First-principles data

Q: What does GGA-PBEsol give for CN2Ta3 [C2/m] (+1% uniaxial strain along [100])?
A: The mean density of states in a window of roughly ±0.4 eV centred on EF is 0.368 states/eV per atom, the strain energy Es is 1.073 meV atom⁻¹ and the σ (uniaxial, tension positive) is 3.534 GPa.

Task: estimate the GGA-PBEsol result for Ru2Ir5Co5 [P3m1] (-1.5% biaxial strain in the (0001) plane).
Answer: mean density of states in a window of roughly ±0.4 eV centred on EF 1.167 states/eV per atom, spin polarization around the Fermi energy -0.15 %, maximum local spin moment 1.594 μB, strain energy Es 12.25 meV atom⁻¹ and mean in-plane normal stress in the tension-positive convention -10.65 GPa

Q: What does GGA-PBE give for TiV2NbO8 [Cmmm] (-1.5% uniaxial strain along [100])?
A: The mean density of states in a window of roughly ±0.4 eV centred on EF is 0.454 states/eV per atom, the spin polarization around the Fermi energy is 92.76 %, the maximum local spin moment is 1.354 μB, the strain energy Es is 3.428 meV atom⁻¹ and the σ (uniaxial, tension positive) is -6.579 GPa.

Q: What does GGA-PBEsol give for Cu3O8Sn5 [P4mm]?
A: The mean density of states in a window of roughly ±0.4 eV centred on EF is 0.295 states/eV per atom.

Q: What does GGA-PBE give for CuGa8Sc2 [P4/mmm] (on the lattice of Lu2CuGa8)?
A: The mean density of states in a window of roughly ±0.4 eV centred on EF is 0.410 states/eV per atom.

Task: estimate the GGA-PBEsol result for tetragonal Ta [P42/mnm] (-3% uniaxial strain along [001]).
Answer: mean density of states in a window of roughly ±0.4 eV centred on EF 0.835 states/eV per atom, strain energy Es 11.45 meV atom⁻¹ and σ (uniaxial, tension positive) -6.711 GPa

Task: estimate the GGA-PBEsol result for MnCoPtPd [Pmm2] (-1.5% uniaxial strain along [100], other dimensions held).
Answer: mean density of states in a window of roughly ±0.4 eV centred on EF 1.030 states/eV per atom and maximum local spin moment 3.515 μB

Q: What does RPBE give for C4Ta3W [C2/m] (C2/m order with 46% unlike pairs)?
A: The mean density of states in a window of roughly ±0.4 eV centred on EF is 0.273 states/eV per atom.

Q: What does LDA give for Zr2S3Te [Pmn21] (on the lattice of Mo2S3Te) (remark: doubtful)?
A: The mean density of states in a window of roughly ±0.4 eV centred on EF is 0.601 states/eV per atom.

Task: estimate the GGA-PBE result for mu-Nb7Ni6 (+3% biaxial strain in the (0001) plane, other dimensions held).
Answer: mean density of states in a window of roughly ±0.4 eV centred on EF 1.161 states/eV per atom, strain energy Es 34.31 meV atom⁻¹ and mean in-plane normal stress in the tension-positive convention 11.92 GPa

Q: What does GGA-PBE give for HfS8Zr3 [P4/mmm] (at 5 GPa)?
A: The mean density of states in a window of roughly ±0.4 eV centred on EF is 0.233 states/eV per atom.

Q: What does LDA give for MoO9Re2 [P4/mmm] (+3% biaxial strain in the (110) plane)?
A: The mean density of states in a window of roughly ±0.4 eV centred on EF is 0.178 states/eV per atom, the strain energy Es is 30.54 meV atom⁻¹ and the mean in-plane normal stress in the tension-positive convention is 12.09 GPa.

Task: estimate the GGA-PBE result for Nb3ReS4Se4 [P3m1].
Answer: mean density of states in a window of roughly ±0.4 eV centred on EF 0.692 states/eV per atom

Task: estimate the GGA-PBEsol result for MnPtAs [F-43m] (spins ferromagnetic).
Answer: mean density of states in a window of roughly ±0.4 eV centred on EF 0.304 states/eV per atom, spin polarization around the Fermi energy 80.32 % and maximum local spin moment 3.733 μB

Task: estimate the GGA-PBE result for HfS8SiZr2 [Pmm2].
Answer: mean density of states in a window of roughly ±0.4 eV centred on EF 0.329 states/eV per atom

Task: estimate the r²SCAN result for PbSi2C2Sn [P3m1] (on the lattice of GeSi2C2Sn).
Answer: mean density of states in a window of roughly ±0.4 eV centred on EF 0.271 states/eV per atom